Computed values

Pt<sub>2</sub>SnSe<sub>6</sub> (#12), 2D sheet, 1 layer by PBE+D3(BJ) → electron affinity χ 4.40 eV
CaPbO<sub>2</sub>(100) slab (#51), 7.4 Å film by GGA-PBE → electron affinity χ 1.81 eV
ordered Ga<sub>0.6</sub>Al<sub>0.4</sub>As(11-20) slab (#160), 6.1 Å film by GGA-PBE → electron affinity χ 4.82 eV
Bi<sub>2</sub>O<sub>2</sub>ClBr (#11), 2D sheet, 2 layers by PBEsol+D3(BJ) → electron affinity χ 4.87 eV